Co2PtNi3 (P3m1), -1.2% biaxial strain in the (0001) plane by r2SCAN -> DOS within ~0.2 eV of EF 1.058 states/eV per atom, electron spin polarization in an energy window around EF -74.42 %, largest local spin magnetic moment μ_spin 2.070 μ_B
W-Ir-Ni compound W₃Ir₂Ni (No. 123) by HSE06 -> DOS within ~0.2 eV of EF 0.435 states/eV per atom, Voigt–Reuss–Hill shear modulus 179.9 GPa, aggregate Young's modulus Y (VRH) 458.4 GPa, C11 694.3 GPa, C12 110.6 GPa, C13 226.5 GPa
Hf-Ir-Au-Al compound Hf₃IrAu₂Al₃ (No. 189), at 12 GPa by SCAN -> DOS within ~0.2 eV of EF 0.414 states/eV per atom
silver indium antimonide (AgIn₂Sb) (No. 123) by BEEF-vdW -> DOS within ~0.2 eV of EF 0.445 states/eV per atom, average vF 9.432 10⁵ m/s